ordered In₀.₂₅Ga₀.₅Al₀.₂₅P (#160), on the lattice of InGa2AlAs4
functional: HSE06
computed band gap E_g: 1.33 eV

Bi2 Ca1 Mg1 Rb2 (#115)
functional: SOGGA
remark: doubtful
static dielectric constant ε_0: 13.6

Ag1 Au1 Zn2 Zr2 (#187)
functional: SOGGA
density of states within about 0.2 eV of the Fermi energy: 0.526 states/eV per atom
Hill-averaged shear modulus G_H: 57.53 GPa
Young's modulus (Voigt–Reuss–Hill average): 150.5 GPa
C11: 257.6 GPa
C12: 94.26 GPa
C13: 77.51 GPa

Pd1 Pt2 Y1 (#123)
functional: PBEsol
bulk modulus K: 179 GPa

Ag2 Ge1 Mg1 Se4 (#121)
functional: GW (G0W0 from r²SCAN)
computed band gap E_g: 1.27 eV

Cs2CdS2 (Ibam), -1.6% biaxial strain in the (010) plane
functional: r2SCAN
lowest ω_opt(Γ) (< 0 if imaginary): 40.31 cm⁻¹
average high-frequency dielectric constant: 3.796
directionally averaged long-wavelength refractive index: 1.948

GaAl3SbAs3 (P3m1)
functional: B3PW91
computed direct band gap: 1.088 eV

Ag2 S1 Se3 Si1 Sr1 (#1)
functional: r2SCAN
formation energy per atom: -0.91 eV/atom

Al2 N1 P1 (#160)
functional: HSE06
average volume per atom: 14.9 Å3/atom

ordered PbS₀.₂₅Se₀.₅Te₀.₂₅ (#10), -1.6% biaxial strain in the (001) plane
functional: PET-OMat-S (machine-learned potential)
average volume per atom: 30.2 Å3/atom

Be1 Cd2 Se1 Te3 Zn1 (#38)
functional: PBEsol
remark: doubtful
average high-frequency dielectric constant: 8.444
directionally averaged long-wavelength refractive index: 2.906

Al2 As3 Ga1 (#71)
functional: r2SCAN
density of states within about 0.2 eV of the Fermi energy: 0.446 states/eV per atom
Hill-averaged shear modulus G_H: 31.92 GPa
Young's modulus (Voigt–Reuss–Hill average): 85.26 GPa
Hill-averaged Poisson ratio: 0.336
v_L (polycrystal): 4.976 km s⁻¹
polycrystalline transverse sound velocity: 2.476 km s⁻¹